First-principles data

Compound  System  Theory  Remark  Electronic contribution to the permittivity along a  ε∞ along b  Electronic (ion-clamped) permittivity along c
anatase-structured TiO2–SiO2 ordered as a (001) superlattice  5 + 1 cation monolayers per repeat, stress-free, C2, a ≤ b along the ideal anatase cell  LDA  the same calculation in PBEsol on the r2SCAN+rVV10 structure missed its lab check; functionals give different space groups  6.21  6.21  5.81
B1 MgO in which 1 Mg atoms are replaced by B and 1 more by Li, in 16 formula units  lowest-energy config. found, stress = 0, SG Cm, pseudocubic a ≤ b ≤ c  PBEsol on r2SCAN+rVV10 geometries  this method missed its lab check  3.15  3.15  3.16
perovskite BaTiO3/BaZrO3 (111) superlattice  1 and 1 cation planes in turn, stress-free, space group Fm-3m, pseudocubic axes a ≤ b ≤ c  PBEsol on r2SCAN+rVV10 geometries  this method missed its lab check  5.68  5.68  5.68
anatase TiO2 supercell of 16 formula units with 1 Ga and 1 V substituting for Ti  most favorable arrangement found, P1 symmetry, no external stress, a ≤ b in the ideal anatase frame  PBEsol on r2SCAN+rVV10 geometries  this method missed its lab check  6.82  6.66  6.31
PbTiO3 perovskite  (111) film, in-plane biaxial strain of +2%, s.g. Cm, pseudocubic lattice vectors a ≤ b ≤ c  PBEsol  the same calculation in PBEsol on the r2SCAN+rVV10 structure missed its lab check  7.29  7.29  7.02
BaTiO3 perovskite  (001) thin film with in-plane lattice fixed to that of LaNiO3, P4mm structure, pseudocubic frame with a ≤ b  PBEsol  the same calculation in PBEsol on the r2SCAN+rVV10 structure missed its lab check  5.92  5.92  4.95
rutile TiO2 supercell (16 formula units) with 1 In and 1 V substituting for Ti atoms  lowest in energy of the arrangements tried, relaxed to σij = 0, Cm space group, indexed on the ideal rutile cell with a ≤ b  PBEsol  the same calculation in PBEsol on the r2SCAN+rVV10 structure missed its lab check  7.00  7.00  8.16